Calculated properties

| Crystal | System | Method | Remark | Mean bond distance of the stretching bonds [Å] |
|---|---|---|---|---|
| OH-terminated amorphous SiO2 (4.1 OH nm⁻²) | band of the O-H stretch of OH bonded to Si (2 modes per cell) at the reacting site before the step O-H* + SiCl4 → O-SiCl3* + HCl, simulation cell of 1.5 nm² | DFT-PBEsol | one small patch, and a learned potential made the glass | 0.970 |